Within HSE06 on r2SCAN geometries, a Ga atom (neighbours O at 1.87, 1.88, 1.98 and 2.04 Å; nearest metal Ga at 2.80 Å; 1.64 Å from the defect) at an O vacancy (charge +1; the missing O was bonded to 1 Ga and 2 Zn; nearest metals Ga at 1.6 Å, Zn at 1.9 Å, Zn at 1.9 Å, Zn at 3.4 Å and Zn at 3.5 Å) in amorphous Ga-Zn-O with Ga:Zn = 1:1 (remark: not checked against measurements; a learned potential made the glass; this method's Ga and In couplings were 30 to 70% too small in two measured radicals; the isotropic part lacks core polarization; this form is never the stable one in HSE06) is found to have an isotropic ⁶⁹Ga hyperfine coupling of 675 MHz, a principal ⁶⁹Ga hyperfine value (smallest in size) of 647 MHz, a principal ⁶⁹Ga hyperfine value (middle in size) of 650 MHz and a principal ⁶⁹Ga hyperfine value (largest in size) of 729 MHz.
Mo-site-doped 2H-MoS2 (P63/mmc) with an atomic ratio Ta/(Mo + Ta) of 2% (3.7×10²⁰ cm⁻³) (ordered uncharged dopants in a bulk layered crystal, r2SCAN+rVV10-optimized lattice of the undoped material, spin-orbit effects ignored) was studied in LAK on r2SCAN+rVV10 geometries (remark: the same calculation in HSE06 missed its lab check), where its calculated change in the band gap on doping (between the host-like band edges) equals -0.027 eV.
Within r2SCAN + Boltzmann transport with electron-phonon scattering, NiCuSb2 in P-3m1 (remark: this method missed its lab check) is found to have a phonon-limited resistivity at 295 K (along a) of 7.91 μΩ cm, a phonon-limited resistivity at 295 K (along c) of 13.6 μΩ cm, a phonon-limited resistivity at 295 K (from the conductivity's mean over directions) of 9.20 μΩ cm and an electron mean free path at 295 K, as ρλ over the phonon-limited resistivity of 12.5 nm.
Within rev-vdW-DF2, the dissociation of adsorbed SiCl3CH3 into adsorbed SiCl2CH3 and Cl on Mo(110) (remark: not checked against measurements) is found to have a reaction energy (each species adsorbed separately) of -2.55 eV.